Task: estimate the DFT-HSE06 result for Au1 F4 Mg1 (P2_1/c).
Answer: formation energy -2.12 eV/atom

Task: estimate the DFT-r2SCAN result for TaRu5Al4 (P4/mmm).
Answer: formation energy -0.73 eV/atom

Q: What does r2SCAN+D3(BJ) give for Al2 O11 Sn4 (P-1)?
A: The formation energy is -2.21 eV/atom.

Q: What does HSE06+D3(BJ) give for MgGa2Te4 (R-3m)?
A: The formation energy is -0.54 eV/atom.

Q: What does DFT-r2SCAN give for ordered GaP0.875As0.125 (P3m1)?
A: The formation energy is -0.50 eV/atom.

Q: What does PBEsol+D3(BJ) give for CsRb2Na3Bi2 (R-3m)?
A: The formation energy is -0.42 eV/atom.

Task: estimate the r2SCAN+D3(BJ) result for At3 Ga1 (C2/m).
Answer: formation energy -0.55 eV/atom

Q: What does DFT-r2SCAN give for Cd1 S2 Se1 Zn2 (P3m1)?
A: The formation energy is -0.63 eV/atom.

Q: What does RPA@r2SCAN give for TiNiCuIn (F-43m)?
A: The formation energy is -0.30 eV/atom.

Q: What does DFT (LDA) give for Cd3Zn2Se3Te2 (Cm) (remark: doubtful: it includes the strain energy of another functional's geometry)?
A: The formation energy is -0.47 eV/atom.

Q: What does PET-OMat-S (machine-learned potential) give for Hf2RuCu (P4/mmm)?
A: The formation energy is -0.44 eV/atom.

Q: What does SG4 give for Ba1 Mg1 N2 Rh2 (P4/mmm)?
A: The formation energy is -0.11 eV/atom.

Q: What does RPA@r2SCAN give for Au1 Rh3 (P-6m2)?
A: The formation energy is 0.15 eV/atom.

Task: estimate the r2SCAN-L result for AgRhS2 (R-3m).
Answer: formation energy -0.46 eV/atom

Q: What does DFT-r2SCAN give for SnSi7C8 (F-43m)?
A: The formation energy is -0.15 eV/atom.

Q: What does PET-OMAD-S (machine-learned potential) give for Al1 Ga4 In1 P4 Sb2 (P1)?
A: The formation energy is -0.27 eV/atom.

Q: What does TM give for Al1 Ge1 V6 (Amm2) (remark: doubtful: the cell isn't fully relaxed)?
A: The formation energy is -0.28 eV/atom.

Q: What does DFT-r2SCAN give for ordered Mg0.5Zn0.5Au (P4/mmm)?
A: The formation energy is -0.41 eV/atom.

Q: What does DFT-HSE06 give for Al1 Bi3 O1 (Pm-3m)?
A: The formation energy is 0.15 eV/atom.

Q: What does DFT-r2SCAN give for Cu2 La4 Li1 Si4 Zn1 (Imm2)?
A: The formation energy is -0.65 eV/atom.

Q: What does revTPSS give for La2 Ni1 Rh3 (R-3m)?
A: The formation energy is -0.58 eV/atom.

Q: What does DFT (LDA) give for Al1 Au1 O2 (Pna2_1) (remark: doubtful: it includes the strain energy of another functional's geometry)?
A: The formation energy is -1.94 eV/atom.

Task: estimate the AM05 result for Al1 Ca1 Cu1 (I4/mmm) (remark: doubtful: it includes the strain energy of another functional's geometry).
Answer: formation energy -0.17 eV/atom

Task: estimate the DFT (LDA) result for Pt3 S8 Sn1 (C2/m) (remark: doubtful: it includes the strain energy of another functional's geometry).
Answer: formation energy -0.53 eV/atom